Computed values

## L21 GaMnNi2 (100), terminated by 2 Ni over MnGa
r²SCAN results
electron work function: 4.33 eV

## AlNbMn2 (110) in Fm-3m, terminated by AlNbMn2 over AlNbMn2
r²SCAN results
electron work function: 4.32 eV

## Au4SnSb3 in Pm-3m, (111) surface, ending in SnSb3 over 4 Au
r²SCAN results
electron work function: 4.40 eV

## PtRh3Y2 (01-12) in R-3m, terminated by half a layer of Y over 2 Rh
r²SCAN results
electron work function: 3.53 eV

## U4Tc7Ge6 in Im-3m, (100) surface, ending in half a plane of U4Tc2 over Ge
r²SCAN results
electron work function: 3.11 eV

## AlY3C (210) in Pm-3m, terminated by YAl over Y2C
r²SCAN results
electron work function: 3.01 eV

## O3-type sodium titanium disulfide (10-14), terminated by S over NaTi
r²SCAN results
electron work function: 3.79 eV

## CuZr2S4 in Fd-3m, (111) surface, ending in Zr over Cu
r²SCAN results
electron work function: 2.64 eV